Within HSE, Zn_W in O3 W1 [P21/c] (remark: this charge state isn't settled) is found to have a shortest Zn–O bond length, q = -1 of 1.91 Å, an off-center distance of the Zn dopant, charge state -1 of 0.53 Å, a shortest Zn–O bond length, q = -4 of 1.98 Å and an off-center distance of the Zn dopant, charge state -4 of 0.07 Å.